Computed values

VRh3Pt2 (space group Cmmm) by r²SCAN -> vanadium 3d density of states at the Fermi energy per eV per vanadium atom 0.71, rhodium 4d density of states at the Fermi energy per eV per rhodium atom 0.84, platinum 5d density of states at the Fermi energy per eV per platinum atom 0.62
La4NiAl12 (space group Im-3m) by r²SCAN -> lanthanum 5d density of states at the Fermi energy per eV per lanthanum atom 0.38, lanthanum 4f density of states at the Fermi energy per eV per lanthanum atom 0.076, nickel 3d density of states at the Fermi energy per eV per nickel atom 0.21, aluminum 3p density of states at the Fermi energy per eV per aluminum atom 0.16
tetragonal Y-Fe-Ga compound Y$_2$FeGa$_8$ (space group P4/mmm) by r²SCAN -> yttrium 4d density of states at the Fermi energy per eV per yttrium atom 0.35, iron 3d density of states at the Fermi energy per eV per iron atom 0.89, gallium 4s density of states at the Fermi energy per eV per gallium atom 0.060, gallium 4p density of states at the Fermi energy per eV per gallium atom 0.18
Sc6NiRu (space group I4/mmm) by r²SCAN -> scandium 3d density of states at the Fermi energy per eV per scandium atom 0.62, nickel 3d density of states at the Fermi energy per eV per nickel atom 0.44, ruthenium 4d density of states at the Fermi energy per eV per ruthenium atom 0.25
tetragonal Ru$_2$Zn$_2$Ge (ruthenium zinc germanide) (space group P4/mbm) by r²SCAN -> ruthenium 4d density of states at the Fermi energy per eV per ruthenium atom 1.18, zinc 3d density of states at the Fermi energy per eV per zinc atom 0.017, germanium 4s density of states at the Fermi energy per eV per germanium atom 0.012, germanium 4p density of states at the Fermi energy per eV per germanium atom 0.091
cubic La-Mg-Cu-Au compound LaMgCuAu (space group F-43m) by r²SCAN -> lanthanum 5d density of states at the Fermi energy per eV per lanthanum atom 1.93, lanthanum 4f density of states at the Fermi energy per eV per lanthanum atom 0.13, copper 3d density of states at the Fermi energy per eV per copper atom 0.16, gold 5d density of states at the Fermi energy per eV per gold atom 0.11
La6GeAs2Se3 (space group C2/m) by r2SCAN+rVV10 -> lanthanum 5d density of states at the Fermi energy per eV per lanthanum atom 0.49, lanthanum 4f density of states at the Fermi energy per eV per lanthanum atom 0.076, germanium 4s density of states at the Fermi energy per eV per germanium atom 0.001, germanium 4p density of states at the Fermi energy per eV per germanium atom 0.14, arsenic 4s density of states at the Fermi energy per eV per arsenic atom 0.001, arsenic 4p density of states at the Fermi energy per eV per arsenic atom 0.062
orthorhombic Hf-Zn-In compound Hf$_4$Zn$_3$In (space group Pmmm) by r²SCAN -> hafnium 5d density of states at the Fermi energy per eV per hafnium atom 1.09, zinc 3d density of states at the Fermi energy per eV per zinc atom 0.013, indium 5s density of states at the Fermi energy per eV per indium atom 0.009, indium 5p density of states at the Fermi energy per eV per indium atom 0.22
cubic Ni-Ru-Al compound NiRuAl$_2$ (space group Fm-3m) by r²SCAN -> nickel 3d density of states at the Fermi energy per eV per nickel atom 0.52, ruthenium 4d density of states at the Fermi energy per eV per ruthenium atom 0.65, aluminum 3p density of states at the Fermi energy per eV per aluminum atom 0.15
trigonal Hf$_{10}$Ge$_7$ (hafnium germanide) (space group P-31m) by r²SCAN -> hafnium 5d density of states at the Fermi energy per eV per hafnium atom 0.63, germanium 4s density of states at the Fermi energy per eV per germanium atom 0.006, germanium 4p density of states at the Fermi energy per eV per germanium atom 0.094
tetragonal Pd$_7$Bi$_2$SbAs$_2$ (space group I4/mmm) by r²SCAN -> arsenic 4p density of states at the Fermi energy per eV per arsenic atom 0.55
Cu3Au-type MnPt$_3$ by r²SCAN -> manganese 3d density of states at the Fermi energy per eV per manganese atom 0.20, platinum 5d density of states at the Fermi energy per eV per platinum atom 0.78
tetragonal Ca-Sn-Bi compound Ca$_2$Sn$_2$Bi (space group P4/mbm) by r2SCAN+rVV10 -> calcium 3d density of states at the Fermi energy per eV per calcium atom 0.16, tin 5s density of states at the Fermi energy per eV per tin atom 0.019, tin 5p density of states at the Fermi energy per eV per tin atom 0.26, bismuth 6s density of states at the Fermi energy per eV per bismuth atom 0.035, bismuth 6p density of states at the Fermi energy per eV per bismuth atom 0.20
rhombohedral Sr-Ni-Zn compound SrNi$_3$Zn$_6$ (space group R3m) by r²SCAN -> strontium 4d density of states at the Fermi energy per eV per strontium atom 0.52, nickel 3d density of states at the Fermi energy per eV per nickel atom 0.40, zinc 3d density of states at the Fermi energy per eV per zinc atom 0.007
hexagonal Re$_3$N (rhenium nitride) (space group P-6m2) by r²SCAN -> rhenium 5d density of states at the Fermi energy per eV per rhenium atom 0.51, nitrogen 2p density of states at the Fermi energy per eV per nitrogen atom 0.093
orthorhombic In-Sn-Bi compound In$_3$Sn$_2$Bi$_2$ (space group Immm) by r2SCAN+rVV10 -> indium 5s density of states at the Fermi energy per eV per indium atom 0.14, indium 5p density of states at the Fermi energy per eV per indium atom 0.35, tin 5s density of states at the Fermi energy per eV per tin atom 0.10, tin 5p density of states at the Fermi energy per eV per tin atom 0.46, bismuth 6s density of states at the Fermi energy per eV per bismuth atom 0.044, bismuth 6p density of states at the Fermi energy per eV per bismuth atom 0.47
tetragonal Sc-Rh-Zn compound Sc$_5$RhZn$_4$ (space group P4/mmm) by r²SCAN -> scandium 3d density of states at the Fermi energy per eV per scandium atom 0.97, rhodium 4d density of states at the Fermi energy per eV per rhodium atom 0.51, zinc 3d density of states at the Fermi energy per eV per zinc atom 0.019
orthorhombic ordered YGa$_{0.75}$Al$_{0.25}$ (space group Pmm2) by r²SCAN -> yttrium 4d density of states at the Fermi energy per eV per yttrium atom 0.80, gallium 4s density of states at the Fermi energy per eV per gallium atom 0.007, gallium 4p density of states at the Fermi energy per eV per gallium atom 0.26, aluminum 3p density of states at the Fermi energy per eV per aluminum atom 0.31
orthorhombic Ca-Ag-Zn compound CaAg$_{10}$Zn$_2$ (space group Fmmm) by r²SCAN -> calcium 3d density of states at the Fermi energy per eV per calcium atom 0.41, silver 4d density of states at the Fermi energy per eV per silver atom 0.036, zinc 3d density of states at the Fermi energy per eV per zinc atom 0.007
cubic Mn-Fe-Ni-Sn compound MnFeNiSn (space group F-43m) by r²SCAN -> manganese 3d density of states at the Fermi energy per eV per manganese atom 0.36, iron 3d density of states at the Fermi energy per eV per iron atom 0.74, nickel 3d density of states at the Fermi energy per eV per nickel atom 0.24, tin 5s density of states at the Fermi energy per eV per tin atom 0.025, tin 5p density of states at the Fermi energy per eV per tin atom 0.20
tetragonal SrVP (strontium vanadium phosphide) (space group P4/nmm) by r2SCAN+rVV10 -> strontium 4d density of states at the Fermi energy per eV per strontium atom 0.18, vanadium 3d density of states at the Fermi energy per eV per vanadium atom 0.30, phosphorus 3p density of states at the Fermi energy per eV per phosphorus atom 0.024
monoclinic Y$_6$Sn$_2$BiTe$_3$ (yttrium tin bismuth telluride) (space group C2/m) by r2SCAN+rVV10 -> tellurium 5p density of states at the Fermi energy per eV per tellurium atom 0.043
WFe4Pd (space group F-43m) by r²SCAN -> tungsten 5d density of states at the Fermi energy per eV per tungsten atom 0.71, iron 3d density of states at the Fermi energy per eV per iron atom 0.68, palladium 4d density of states at the Fermi energy per eV per palladium atom 0.25
trigonal Y-Mg-Pd-Ga compound YMgPd$_2$Ga$_2$ (space group P-3m1) by r²SCAN -> yttrium 4d density of states at the Fermi energy per eV per yttrium atom 0.76, palladium 4d density of states at the Fermi energy per eV per palladium atom 0.21, gallium 4s density of states at the Fermi energy per eV per gallium atom 0.036, gallium 4p density of states at the Fermi energy per eV per gallium atom 0.61